Calculated properties

formula  space group  case  experimental value  functional  remark  result
ordered Ge0.375Si0.625  Cmm2  at 4 GPa  -  GW (G0W0 from PBE)  -  calculated band gap 0.7 eV
TaNb3P4  C2  +3% biaxial strain in the (001) plane  -  PET-OMat-S (machine-learned potential)  -  lowest optical phonon at the zone centre (negative if imaginary) 125.4 cm⁻¹
AlB2P3  P3m1  -  -  DFT (LDA)  doubtful: it includes the strain energy of another functional's geometry  formation energy 0.1 eV per atom
Hf2KO6Ti  Amm2  -  -  SCAN  doubtful  hole mass (harmonic mean over directions) 7.679 m_e
beta-Li3O4P  -  (100) plane strained biaxially by -1.5%  -  DFT-PBE  -  longest distance from P to its first shell of neighbours 1.559 Å; strain normal to the (100) plane 1.195 %
WO3  Pm-3m  +1.6% biaxial strain in the (110) plane, other dimensions held  -  PBE+rVV10L  -  energy relative to the unstrained cell 11.19 meV/atom; mean in-plane stress, positive in tension 8.156 GPa
ordered Hf0.25Ti0.75Si  Pmmm  +4.5% (010) biaxial strain, out-of-plane dimension fixed  -  SevenNet-l3i5 (machine-learned potential)  -  energy relative to the unstrained cell 54.91 meV/atom; mean in-plane stress, positive in tension 11.42 GPa
cubic CsI  -  -  static permittivity 6.31  DFT-PBE  -  static dielectric constant 9
Zr2CN  C2/m  -2.4% uniaxial strain along [010]  -  revPBE  -  calculated band gap 0.0 eV
La2Li2O10Ti3  I4/mmm  at 4 GPa  La2Li2O10Ti3 (I4/mmm) at ambient pressure: band gap 3.64 eV (powder)  WC  -  calculated band gap 2.0 eV
K2LiS4V  Fddd  -  -  PET-OMat-S (machine-learned potential)  -  formation energy -1.2 eV per atom
cubic NaNbO3  -  -  -  DFT-PBE  -  energy relative to the R3c structure 24.33 meV/atom
Li2NbS6Ta  R3  -  -  SevenNet-l3i5 (machine-learned potential)  -  lowest optical phonon at the zone centre (negative if imaginary) 49.58 cm⁻¹
O6Pb2TiZr  P4/mmm  initial structure: P4/mmm  -  DFT-PBE  -  elastic Debye temperature 450.3 K
Y3Sc4N7  R-3m  R-3m order with 14% unlike pairs  -  DFT-PBE  -  volume 13 Å³ per atom
ordered Mg0.5Zn0.5O  R-3m  (0001) plane strained biaxially by -1%  -  RPBE  -  hole mass (harmonic mean over directions) 1.227 m_e; energy relative to the unstrained cell 1.990 meV/atom; mean in-plane stress, positive in tension -3.388 GPa